DFT results

formula	symmetry	case	theory	result
LaMn3Ga4O12	Im-3	-	r²SCAN+U	net magnetic moment μ 0.00 Bohr magnetons per atom
NaInCl4	Pbcn	-	r²SCAN+rVV10	formation energy per atom -1.69 eV per atom
Ag₂In₂S₅Zn	Cm, monoclinic	-	DD-r²SCANH with spin-orbit coupling	lowest direct band-to-band transition energy minus band gap in DD-r2SCANH 0.00 eV
TiIrSi	Pnma	dilute Ge solute	DFT-r2SCAN	solution energy of Ge -0.43 eV; heat of solution of germanium at its solubility limit 0.02 eV; Ge-induced volume change per dopant atom 2.4 Å³